Computed values

We ran hybrid DFT (HSE06) on Ga on Ge's site next to interstitial H in diamond-cubic Ge [Fd-3m] (at the measured lattice, charge 0, Cs but nearly C3v symmetry) and found that its bond length r(H–Ge) at the defect centre (64-site cell, one-point Brillouin-zone sampling) is 1.579 Å.